Calculated properties

At the PBEsol on rescaled r2SCAN geometries level, a free-standing 0.44 nm diameter [2-1-10] nanowire of Ru in P63/mmc (3 atoms per repeat, 300 K, current along the wire) (remark: not checked against measurements) shows a ballistic conductance at E − E_F = -0.2 eV of 3.90 G₀, a ballistic conductance at E − E_F = -0.1 eV of 2.93 G₀, a ballistic conductance at E − E_F = +0.1 eV of 3.70 G₀ and a ballistic conductance at E − E_F = +0.2 eV of 5.03 G₀.
According to RPBE//rev-vdW-DF2, O adatom on Mo(110) precovered with 3.6 Br atoms per nm² (lateral cell area: 1.12 nm²) (remark: the same calculation in rev-vdW-DF2 missed its lab check on clean surfaces) has an E_f (vs. H2O(g), H2(g)) of -1.28 eV and a change in adsorbate binding energy from the clean surface (positive = weakened, negative = strengthened) of 0.13 eV.
At the GGA-PBEsol level, sudburyite (palladium antimonide) (r2SCAN-optimized geometry) shows a resistivity–mean free path product for transport along a, constant-λ approximation of 10.0 ×10⁻¹⁶ Ω m², a resistivity–mean free path product for transport along c, constant-λ approximation of 10.5 ×10⁻¹⁶ Ω m² and a ρ·λ (constant-MFP model, with ρ taken as 3/Tr σ) of 10.2 ×10⁻¹⁶ Ω m².
At the r²SCAN level, Al self-diffusion along the coherent interface of Al(111) with Ti-terminated TiN(111) (matched at 1:1 surface cells, rotated by 0°, TiN strained by -5.6% and -5.6%) (remark: this method missed its lab check; an idealized interface) shows a formation energy of an Al vacancy, E_f^vac of 0.73 eV.
At the r²SCAN level, a freestanding (100) thin film (t = 0.69 nm) of niobium arsenide in I4_1md (4 ML, T = 300 K, I ∥ [010]) (remark: not checked against measurements; a slightly lower magnetic state may exist) shows a width-normalised ballistic conductance for a chemical potential shift of -0.2 eV of 3.59 G₀/nm, a width-normalised ballistic conductance for a chemical potential shift of -0.1 eV of 4.14 G₀/nm, a width-normalised ballistic conductance for a chemical potential shift of +0.1 eV of 2.81 G₀/nm and a width-normalised ballistic conductance for a chemical potential shift of +0.2 eV of 3.00 G₀/nm.
According to ωB97M-V//ωB97X-D3(BJ), the NCO⁻ + Hf(NCO)3 fragmentation channel in DEA to gaseous Hf(NCO)4 (remark: not checked against measurements) has a thermodynamic threshold (T = 0 K) of 2.05 eV.
At the RPBE + transition-state theory with a kT/h prefactor level, a near-interface Ga dangling bond backed by three N, SiO2 on the polar faces of Al0.25Ga0.75N (0.6 Å into the Al0.25Ga0.75N from interface 1, the metal face, (0001), of Al0.25Ga0.75N against SiO2, total charge 0, reaction: Ga• + H2 → Ga-H + H) (remark: one path at one site in one model; the H2 is bound to the site; the released atom ends up bonded, not free; not checked against measurements) shows a log10 k_f (k_f in s⁻¹, ZPE-corrected) at 125 °C of 2.0, a log10 k_f (k_f in s⁻¹, ZPE-corrected) at 400 °C of 6.7, a log10 of the reverse-reaction rate per second with zero-point vibrational energy correction, 125 °C of 5.6 and a log10 of the reverse-reaction rate per second with zero-point vibrational energy correction, 400 °C of 8.8.
At the rev-vdW-DF2//r2SCAN+rVV10 level, the removal of one surface atom as SiCl3(g) on Si0.5Ge0.5(100)-(2×1), with one H on each dimer atom, after adsorbing 3.3 HCl per nm² (1.23 nm² cell) (remark: not checked against measurements; a rebuilt layer, which a real surface needn't reach; an upper bound; one random arrangement of the alloy) shows an energy of removal at the most favourable site found, using surface ligands where any are needed of 2.88 eV.
At the PBEsol on r2SCAN geometries level, the Mo_Ti defect in titanium disilicide in Fddd (element-rich limits at μ_i = μ_i(pure element) or where a vacancy formation energy reaches zero, other compounds neglected) (remark: not checked against measurements) shows a defect formation energy of dissolved Mo, Ti-rich chemical potentials, bulk Mo reference of 0.13 eV and a defect formation energy of dissolved Mo, Si-rich chemical potentials, bulk Mo reference of -1.88 eV.
According to harmonic transition-state theory on r2SCAN+rVV10//rev-vdW-DF2, the reaction Ni(cyclo[CCHCHCHCH])(NO)* → Ni(NO)* + cyclo[CCHCHCHCH]* on Ni/Si-terminated NiSi(111) (remark: the same calculation in rev-vdW-DF2 missed its lab check on barriers) has a log10 k_fwd (s⁻¹) at 200 °C of -2.5, a log10 k_fwd (s⁻¹) at 300 °C of 0.5, a log10 k_fwd (s⁻¹) at 400 °C of 2.6 and a log10 of the reverse rate constant in s⁻¹ at 300 °C, per site at unit coverages of -0.4.
According to CCSD(T)//PBE0-D3(BJ), the gas-phase reaction Si(NMe2)3(OMe) → Si(NMe2)2(OMe) + NMe2 (remark: not checked against measurements) has a DH_298 (bond dissociation enthalpy) of 423.2 kJ mol⁻¹.
At the HSE level, the V_Si defect in c-silicon (spin-polarized, total moment 1 μB at charge state +1 and 0 μB at charge state 0) (remark: the spin is unsure; a lower electronic state was found; may be wrong, to judge by measurements; from an extrapolated curve; such barriers missed their lab check, and real ones can be far lower) shows a classical activation energy for electron capture at charge +1, from the CC diagram of 0.21 eV, a Marcus barrier for conduction-band electron capture by the +1 charge state of 0.15 eV, a classical thermal barrier for hole capture from the 1D configuration-coordinate model, starting charge state 0 of 0.04 eV and a Marcus barrier for valence-band hole capture by the 0 charge state of 0.05 eV.